First-principles data

diffusion of the pair of substitutional Sn and a vacancy on Si sites along the (113) twin boundary in C54 TiSi2, with a the shortest axis and c the longest
functional: PBEsol
remark: not checked against measurements
defect segregation energy, E$_{seg}$, from the TiSi$_{2}$ bulk to the boundary (negative for attraction): -2.69 eV